First-principles data

crystal; symmetry; method; formation energy [eV/atom]; lab value
AgPtAuO2; P-3m1; r²SCAN; -0.34; -
Sr3O2; Fddd; r²SCAN; -2.23; -
Ag3ScGeO5; P-1; r²SCAN; -1.56; -
IrO(NO3)2; Cmcm; r2SCAN+rVV10; -0.36; -
Fe3ScO6; Cm; r2SCAN+U; -2.21; -
Al3NbO6; P1; r²SCAN; -3.08; -
La4NiTi2N7; Immm; r²SCAN; -1.54; -
Zn2InCrS5; Pc; r2SCAN+rVV10; -0.91; -
YW4B; P6/mmm; r²SCAN; 0.14; -
PbF2; P-62m; r²SCAN; -2.54; PbF2 (orthorhombic, Pnma): formation enthalpy = -664 kJ/mol
ZnGaN2; P3m1; r²SCAN; -0.30; -
FeGeF7; C222_1; r2SCAN+U+rVV10; -2.59; -